[r2SCAN+rVV10] BaYAl [Cmcm]: NN Al–Al separation = 2.68 Å, nearest-neighbour Y–Al distance = 3.10 Å, nearest-neighbour Ba–Al distance = 3.55 Å